DFT results

When C15 ZrV2 (space group Fd-3m) is calculated with PBE0, the formation enthalpy is -0.1 eV per atom.

We ran DFT-HSE06 on MgCoSi2O6 (space group C2/c, No. 15) and found that its computed band-gap energy is 4.6 eV.

We ran r²SCAN+rVV10 on Cs3Ca2Cl6 (space group I4/mmm, No. 139) and found that its energy above hull (E_hull) is 53 meV per atom, its atomization energy per atom is 3.75 eV per atom and its crystallographic density D_x is 3.00 g/cm3.

When p-type conduction in Ca6SnO8 (space group Fm-3m, No. 225) is calculated with HSE06+SOC, the thermopower at 600 K for a doping level of 1e+18 cm⁻³ is 856 μV K⁻¹, the thermopower at 600 K for a doping level of 1e+19 cm⁻³ is 658 μV K⁻¹, the thermopower at 600 K for a doping level of 1e+20 cm⁻³ is 460 μV K⁻¹ and the thermopower at 600 K for a doping level of 1e+21 cm⁻³ is 263 μV K⁻¹.